{"compound": "Au2CuSn", "space_group": "P4mm, #99", "method": "DFT (LDA)", "volume [Å³/atom]": 17.0}
{"compound": "ordered Hf0.25Zr0.25Ti0.5O2", "space_group": "C222, #21", "system": "neutral Hf on the Ti site, vs. pure elements, 36 atoms/cell", "method": "SevenNet-l3i5 (machine-learned potential)", "formation energy [eV]": -1.55}
{"compound": "ordered In0.4Ga0.2Al0.4N", "space_group": "R3m, #160", "system": "substitutional C on the N site (next to 3 Ga and 1 In), substitution level 1/15", "method": "DFT (LDA)", "remark": "doubtful: it includes the strain energy of another functional's geometry", "substitution energy [eV]": 4.06}
{"compound": "ordered Hf0.5Ti0.5GeSi", "space_group": "C2, #5", "system": "(100) facet, thickness t = 6.5 Å", "method": "DFT-PBE", "remark": "doubtful: it includes the strain energy of another functional's geometry", "surface energy [J/m2]": 1.57}